DFT results

Y<sub>2</sub>C<sub>3</sub>N<sub>6</sub> (C2/m), under uniaxial strain of +1% in the [010] direction
functional: DFT-r2SCAN
volume: 13 Å³/atom

P (R-3m), +2.4% uniaxial strain along [0001]
functional: r2SCAN+D3(BJ)
computed band gap: 2.6 eV
measured: unstrained P (bulk phosphorene (black phosphorus)): band gap = 0.3 eV (298 K, bulk)